- amorphous oxide with a metal composition of In:Ga:Zn = 3:2:1, O atom (neighbours Ga at 1.86 Å (which has 4 O), In at 2.12 Å (4 O), In at 2.44 Å (6 O), In at 2.49 Å (6 O); 2.95 Å from the defect) at an O vacancy (charge +1; the missing O was bonded to 3 In and 1 Ga; nearest metals Ga at 1.5 Å, In at 1.9 Å, In at 2.3 Å, In at 2.9 Å and Ga at 3.7 Å): LAK on r²SCAN geometries (remark: a learned potential made the glass; this form is never the stable one in HSE06) s-like net spin within the atom's PAW radius 0.005 electrons, p component of the local spin magnetization in the PAW sphere 0.081 electrons
- GaAs (F-43m) with Si on 3.7% of the Ga sites (8.1×10²⁰ cm⁻³), periodic array of neutral dopants, at the undoped r2SCAN lattice, no spin-orbit coupling: HSE06 on r²SCAN geometries (remark: this method missed its lab check) theoretical change in the gap between the host-like VBM and CBM on doping -0.158 eV
- fluorite-type nickel disilicide: RPBE//rev-vdW-DF2 E_form -0.32 eV atom⁻¹; vs lab value: formation enthalpy -94.5 kJ/mol, or -0.326 eV/atom (298 K)
- single gas-phase pair of neutral Sc and As atoms, lowest state identified, spin-unrestricted SCF: scalar-relativistic Hartree-Fock (remark: unlike r2SCAN's) difference between the numbers of majority- and minority-spin electrons at 1.8 Å 2
- Si adatom on Si-terminated fluorite CoSi2(311), ideal bulk truncation, energetically most favorable termination: r2SCAN meta-GGA (remark: not checked against measurements; the vibrations may not be converged with the k-points; this ideal face wouldn't be stable in equilibrium) Vineyard pre-exponential factor of the jump rate across [01̄1] 110 THz
- non-crystalline In-Ga oxide of metal composition In:Ga = 1:1, O atom (bonded to 3 In; 3.92 Å from the defect) at interstitial H (charge -1; as H on metal; nearest metals In at 1.8 Å, Ga at 2.3 Å, Ga at 2.9 Å, In at 3.0 Å and Ga at 3.2 Å): r2SCAN meta-GGA (remark: not checked against measurements; a learned potential made the glass; usually not the lowest form at this charge; without the cell's charged background, about 0.2 eV higher per unit of positive charge; with the core hole its sign may differ) O 1s binding energy shift without final-state effects, relative to the O average in the defect-free film -0.15 eV, defect-induced initial-state shift in the O 1s binding energy of the same atom -0.18 eV
- Si(001)-(2×1) with spectator H adatoms and a single Ga atom buried directly below the reaction site, reaction B2H6(g) → BH3* + BH3(g) (dissociative adsorption) at the two atoms of one dimer (bare Si and bare Si), surface cell area 2.36 nm²: r²SCAN+rVV10 (remark: this method missed its lab check on barriers; a lower path may exist; no saddle was found) forward reaction barrier from the adsorbed state 1.53 eV, ΔE‡_overall, largest rise from any state to a subsequent one, desorption step included 1.53 eV
- a-Si₃N₄ with an areal density of 4.3 per nm² for NH₂ and 4.3 per nm² for NH, butylsilane adsorbed, at a gas pressure of 10 Pa, in a 1.16 nm² simulation cell: transition-state theory on rev-vdW-DF2//r²SCAN+rVV10 (remark: not checked against measurements; one patch of a glass that a learned potential made; the slab has a lower form) log10 of the equilibrium fractional coverage of the molecular (non-dissociated) precursor state at 250 °C, ignoring its reactions -8.3
- bond scission of adsorbed SiBr₃ that gives SiBr₂* and Br* on molybdenum (321): rev-vdW-DF2 (remark: a reactant or product has no intact minimum; further bonds break past the saddle) r(Si···Br) of the scissile bond in the transition structure 2.60 Å, modulus of the imaginary harmonic frequency of the transition structure on a rigid slab 84 cm^-1, q_ads(TS), net Bader charge -0.81 e, ZPE difference between transition state and initial state -0.01 eV
- indium gallium zinc oxide [P2/m], magnesium–oxygen defect pair (Mg_Zn–Oᵢ), Ga and Zn ordered in rows, charge +1, spin 1/2, about Cs symmetry, nucleus: In with 5 O at 2.07 to 2.20 Å, 2.59 Å from the atom with the most spin: DD-PBE0 on HSE06 geometries (remark: the isotropic part lacks core polarization) isotropic part of the ¹¹⁵In hyperfine interaction -12.4 MHz, b(¹¹⁵In) (A∥ = a + 2b) -1.54 MHz
- non-crystalline Ga-Zn oxide of metal composition Ga:Zn = 5:1, Zn atom (neighbours O at 1.92, 1.94, 2.03 and 2.08 Å; nearest metal Ga at 3.07 Å), melt-quench model no. 2, without defects: r2SCAN meta-GGA (remark: not checked against measurements; a learned potential made the glass) Zn 1s binding energy shift without final-state effects, relative to the Zn average in the defect-free film -0.14 eV
- tin on the zinc site with added hydrogen near the interface of a-Al₂O₃ on a-InGaZn₄O₇, distance from interface 1 into the amorphous InGaZn₄O₇: 2.3 Å: r2SCAN meta-GGA (remark: one site in one model; not checked against measurements) energy change on passivation, atoms exchanged with H₂ molecules, Fermi level at midgap of amorphous InGaZn₄O₇ (negative if exothermic) -0.87 eV
- the gas-phase ion-pair formation e⁻ + MoCl(NCMe) → Mo(NCMe)⁺ (rearranged) + Cl⁻ + e⁻, NCMe: acetonitrile: r²SCAN-D4//ωB97X-D3(BJ) (remark: not checked against measurements; a ground state's spin is unsure) 0 K thermochemical limit for the reaction 6.75 eV
- Li-doped antipolar orthorhombic Pbca ZrO₂ with 6.25% Li on the cation sites and 4.69% charge-compensating O vacancies on the O sites, 0 GPa, Zr₃₀Li₂O₆₁ quasirandom supercell, single configuration: r²SCAN+rVV10 (remark: not checked against measurements) shortest pseudocubic lattice parameter 5.021 Å, pseudocubic lattice parameter bpc, with apc ≤ bpc ≤ cpc 5.123 Å, longest pseudocubic lattice constant 5.239 Å
- polar dissociation of an isolated IrClBr molecule to IrCl⁺ and Br⁻ by electron impact: CCSD(T)//ωB97X-D3(BJ) (remark: not checked against measurements) 0 K thermochemical limit for the reaction 9.22 eV
- diamond cubic elemental silicon, interstitial zinc atom (Znᵢ), spin-polarized, total moment 0 μB at charge state +2 and 1 μB at charge state +1: HSE06 hybrid DFT (remark: such barriers missed their lab check, and real ones can be far lower) height of the crossing point above the initial-state minimum in the configuration coordinate diagram, hole capture at q = +1 1.85 eV, Marcus barrier for hole capture in charge state +1 2.18 eV
- single gas-phase pair of neutral Cu and Sb atoms, most stable electronic state found, plus sign indicates excess positive charge on the Sb side: scalar-relativistic r²SCAN dipole moment at a separation of 1.3 Å 0.09 D, dipole moment at a separation of 1.4 Å -0.43 D, dipole moment at a separation of 1.5 Å -0.85 D, dipole moment at a separation of 1.6 Å -1.18 D, dipole moment at a separation of 1.8 Å -1.61 D, dipole moment at a separation of 2 Å -1.84 D
- P42/nmc-phase HfO₂ with 6.25% O-site vacancies left uncompensated, σ = 0, Hf₃₂O₆₀ supercell: DFT (PBEsol) (remark: not checked against measurements; the tetragonal cell is distorted, and is tetragonal only on average; the gap is narrow, which makes responses unsure) mean high-frequency relative permittivity 6.67
- bare m-HfO₂(1̄11) surface, ordered monolayer of the thiol C8H18S (R-SH → RS* + H*, R = octyl, H* on a surface anion): optB88-vdW on rev-vdW-DF2 geometries (remark: not checked against measurements; a small difference, which magnifies errors; at one density or more, protons moved, so the layer isn't quite the equation's product) reaction energy ΔEr per molecule inserted into the monolayer (from 2.29 to 4.58 molecules/nm², negative if downhill) -1.6 eV
- clean TiN(100), reaction [C4H10O3Si]H* + MoCl5 → [C4H10O3Si]MoCl4* + HCl at a full inhibitor layer of butyltrihydroxysilane (bound by Si(nBu)(OH)3 → SiC4H11O3* + ½ H2; 5.6 per nm²), at a gas pressure of 10 Pa, in a 1.78 nm² simulation cell: transition-state theory on rev-vdW-DF2//r²SCAN+rVV10 (remark: not checked against measurements; from a constrained structure, not a true saddle; its electronic state is in doubt; the adsorbed precursor is ionized, so this holds only at about one per cell; the final products' energy is unknown; with estimated vibrations) log10(r_net / s⁻¹) per site at 250 °C, competing reactions neglected -49.8, log10(r_net / s⁻¹) per site at 400 °C, competing reactions neglected -39.2, log10(r_net / s⁻¹) per site at 550 °C, competing reactions neglected -32.4
- near-interface Ga dangling bond backed by three As, HfO₂ on GaAs(110), lower GaAs (110) face against HfO₂, interface 2, 0.9 Å into GaAs: HISS (remark: one site in one model; the same calculation in HSE06 failed its lab check on Si and SiC) effective U for charge state 0 0.09 eV
- gaseous PO2H⁻, doublet, anion of: hydridodioxophosphorus: ωB97X-D3(BJ) P(center)–O(ligand) distance 1.507 Å, P–H distance 1.457 Å, ∠H–P–O 106 degrees, oxygen–phosphorus–oxygen angle 123 degrees
- OsAl [Pm3̄m], r2SCAN lattice parameters and atomic positions: r²SCAN + Boltzmann transport with a constant mean free path (remark: this method missed its lab check) ordinary low-field Hall coefficient RH at 295 K (negative for electrons) 1.32 ×10⁻¹⁰ m³/C
- Si-doped rutile TiO₂ (1 Si replacing Ti in 8 formula units), monoclinic Cm structure, (110) film constrained to the MoO₂ lattice, directions refer to the ideal rutile cell, taking a ≤ b: DFT-LDA (remark: the same calculation in r2SCAN+rVV10 missed its lab check; for one orientation of the dopants; the cell is polar, so this may be a frozen ferroelectric's response; r2SCAN+rVV10 missed a lab check of how strain shifts anatase's soft mode; undoped rutile TiO2 comes out much too soft) frequency of the soft mode polarized along a 170 cm^-1, soft-mode wavenumber along b 170 cm^-1, soft-mode frequency along the c axis 142 cm^-1, Δε_soft/ε_ion along a 0.31, ratio of the soft-mode dielectric strength to the ionic permittivity along b 0.31, soft-mode fraction of the ionic dielectric constant along c 0.18